DFT results

Within r2SCAN+rVV10, the reaction CH3* + H* → CH4(g) (recombinative desorption) at the two atoms of one dimer (C-CH3 and C-H) on otherwise H-covered diamond(001)-2×1 (1.01 nm² cell) (remark: the saddle covers only part of the step) is found to have a d(C–H) at the TS (bond formed) of 1.51 angstrom, a TS bond length of the C–C bond that is cleaved of 3.59 angstrom, a TS bond length of the C–H bond that is cleaved of 1.25 angstrom and a minimum possible magnitude of the imaginary frequency at the saddle point of 1230 cm-1.